Crystal, Space group, Case, Method, Result
NiSi2, Fm-3m, -1.5% uniaxial strain along [001], DFT-PBE, lowest optical phonon at the zone centre (negative if imaginary) 299.4 cm⁻¹
ringwoodite (Mg2SiO4), -, +3.6% shear strain between [001] and [110], DFT-PBE, lowest optical phonon at the zone centre (negative if imaginary) 189.1 cm⁻¹
elpasolite Cs2LiLaCl6, -, -, DFT-r2SCAN, lowest optical phonon at the zone centre (negative if imaginary) 27.11 cm⁻¹; mean electronic relative permittivity 2.777; long-wavelength refractive index (mean over directions) 1.666; birefringence (extraordinary less ordinary index) 0.000
Al6P2AsSb3, #25, -, DFT-PBEsol, lowest optical phonon at the zone centre (negative if imaginary) 49.05 cm⁻¹
LaSc, P4/mmm, +1% biaxial strain in the (001) plane, DFT-PBEsol, lowest optical phonon at the zone centre (negative if imaginary) 159.5 cm⁻¹
Co3Ni4Cu, #156, -, MACE-MPA-0 (machine-learned potential), lowest optical phonon at the zone centre (negative if imaginary) 51.48 cm⁻¹
Sn3In2O6, #139, -, DFT-PBEsol, lowest optical phonon at the zone centre (negative if imaginary) -160.9 cm⁻¹
ordered Na0.8Li0.2Br, #139, +0.5% uniaxial strain along [001], DFT-PBE, lowest optical phonon at the zone centre (negative if imaginary) -100.8 cm⁻¹; mean electronic relative permittivity 2.913